According to DFT-PBE, a (11$\bar{2}$0)-oriented surface of Hf$_2$PtNiGe$_2$ [R3m] (6.3-Å-thick slab) (remark: doubtful: it includes the strain energy of another functional's geometry) has a surface energy of 1.98 J/m².
At the DFT-HSE06 level, a (11$\bar{2}$0)-oriented surface of Ga$_2$AlN$_3$ [P3m1] (6.4-Å-thick slab) shows a conduction band minimum below the vacuum level of 3.57 eV.
At the SevenNet-0 (machine-learned potential) level, a (100)-oriented surface of rutile-type iridium dioxide (11.2-Å-thick slab) shows a surface energy of 1.14 J/m².
At the DFT-PBEsol level, thallium(I) metavanadate [R$\bar{3}$] shows an average electronic part of the relative permittivity of 4.210.